At the r²SCAN+D4+SOC level, the (010) surface of AgCuO2 (P21/c) (9.8 Å film) shows a work function φ of 5.8 eV. At the PBEsol level, a bismuth-on-tellurium substitution (site 2 of 3) in In4HgTe3 (P2/c) (substituted fraction x = 1/12) shows a substitutional energy of 0.7 eV. At the r²SCAN+rVV10 level, a sheet of NiS2 (P21/c) (4 layers) shows an electron affinity χ of 4.7 eV. According to HSE06, Ni2SnO4 (Fd-3m) has a calculated energy gap of 2.1 eV. According to LMBJ, a magnesium-on-gallium substitution (site 1 of 2) in Ga2Al3P3Sb2 (Cm) (substituted fraction x = 1/6) has a calculated maximum bandgap in the neighbourhood of the Fermi energy of 1.250 eV and a calculated electronic gap between occupied and empty levels of 0.000 eV. At the TASK level, a chlorine-on-tellurium substitution (site 5 of 7) in Cd8SeTe7 (R3m) (with 14.3% chlorine) (remark: doubtful) shows a total magnetization of the cell of 0.111 Bohr magnetons and a largest local magnetic moment (spin contribution) of 0.039 Bohr magnetons. At the SevenNet-0 (machine-learned potential) level, Y5SnSe4 (I4/m) shows a volume of 26 Å³ per atom. According to AM05, ScAgAl (P-62c) (remark: doubtful: it includes the strain energy of another functional's geometry) has a formation energy per atom of -0.4 eV per atom. At the r²SCAN level, TiTaNi2Si2 (Amm2) shows a mean density of states in a window of roughly ±0.2 eV centred on E_F of 0.561 states/eV per atom. According to HSE06, a neutral F interstitial in Si5C (Cmc21) (60-atom cell) has a mean density of states in a window of roughly ±0.4 eV centred on E_F of 0.070 states/eV per atom. According to PBEsol, a neutral native fluorine interstitial in LuF3 (Pm-3m) (supercell size: 32 atoms) has a total magnetization of the cell of 1 Bohr magnetons and a largest local magnetic moment (spin contribution) of 0.454 Bohr magnetons. According to r²SCAN+SOC, Y3N2 (R-3m) has a mean density of states in a window of roughly ±0.4 eV centred on E_F of 0.579 states/eV per atom. At the r²SCAN level, a ruthenium-on-gallium substitution (site 2 of 3) in In5Ga3P4As4 (Cm) (substituted fraction x = 1/6) (remark: doubtful) shows a total magnetization of the cell of 1 Bohr magnetons and a largest local magnetic moment (spin contribution) of 0.526 Bohr magnetons. At the HLE17 level, ScAl2B6 (P6/mmm) shows a mean density of states in a window of roughly ±0.4 eV centred on E_F of 0.162 states/eV per atom. According to r²SCAN+rVV10, an indium-on-iron substitution in LiSr2Fe2N3 (C2/c) (substituted fraction x = 1/8) has a total magnetization of the cell of 3 Bohr magnetons and a largest local magnetic moment (spin contribution) of 2.921 Bohr magnetons. At the HSE06 level, a neutral phosphorus monovacancy (site 2 of 3) in Ga8P7As (Fmm2) (supercell size: 32 atoms) shows a calculated maximum bandgap in the neighbourhood of the Fermi energy of 1.154 eV and a calculated electronic gap between occupied and empty levels of 0.000 eV. At the PET-OMAD-S (machine-learned potential) level, a neutral platinum monovacancy (site 3 of 4) in Pt2GeSi (Pmc21) (vs. pure elements, 32 atoms/cell) shows a formation enthalpy of 1.8 eV. At the PET-OMAD-S (machine-learned potential) level, Lu substituting for Ti (site 3 of 3) in Ba2Ti6O13 (C2/m) (1 in 12) shows a substitutional energy of 1.3 eV. At the MEAM (force field) level, MnFe5Co2 (Cmm2) shows a volume of 12 Å³ per atom. At the HSE06 level, a gallium-on-boron substitution in MnB2 (P6/mmm) (substituted fraction x = 1/16) shows a mean density of states in a window of roughly ±0.4 eV centred on E_F of 0.073 states/eV per atom, a total magnetization of the cell of 0.000 Bohr magnetons and a largest local magnetic moment (spin contribution) of 3.280 Bohr magnetons. At the PBEsol level, Mo2InGaO8 (C2) shows a net magnetic moment μ of 0.0 μB/atom. At the OFR2 level, PtPd3Se8 (C2/m) shows a mean density of states in a window of roughly ±0.4 eV centred on E_F of 0.370 states/eV per atom. At the r²SCAN level, a neutral iron monovacancy in Ta3Nb4Fe (P4/mmm) (vs. pure elements, 32 atoms/cell) shows a formation enthalpy of 2.0 eV. According to AM05, a (001) slab of InI2 (Pnna) (16.6 Å thick film) has a calculated E_g (direct) of 2.106 eV. According to r²SCAN, a neutral antimony monovacancy (next to 10 Ti) in Ti10PdSb5 (C2) (supercell size: 32 atoms) has a mean density of states in a window of roughly ±0.4 eV centred on E_F of 0.992 states/eV per atom. According to LDA, a neutral indium monovacancy (site 1 of 3) in In3Ga3As2Sb4 (P3m1) (supercell size: 36 atoms) (remark: doubtful) has a total magnetization of the cell of 0.000 Bohr magnetons and a largest local magnetic moment (spin contribution) of 0.000 Bohr magnetons. According to MACE-MPA-0 (machine-learned potential), Co2PtNi8 (C2/m) has a volume of 11 Å³ per atom. According to HSE06, a (001) slab of SrIrIn2 (Cmcm) (4.0 Å thick film) has a work function φ of 3.4 eV. At the SevenNet-0 (machine-learned potential) level, Mg5Pd4In4 (I4/m) shows a formation energy per atom of -0.5 eV per atom. At the HSE06 level, a (100) slab of In2Ga3PAs4 (Imm2) (8.2 Å thick film) shows a mean nearest-neighbour distance of 2.446 Å, a vertical distance between the film's topmost and bottommost nuclei of 6.665 Å and a shortest interatomic distance of 2.339 Å. According to HSE06, a (110) slab of MgNbPt2 (P4/mmm) (10.1 Å thick film) (remark: doubtful: it includes the strain energy of another functional's geometry) has a specific surface energy of 2.1 J/m². According to PET-OMAD-S (machine-learned potential), Ti4Zn2AlGa5 (Cm) has a bulk modulus K of 106 GPa.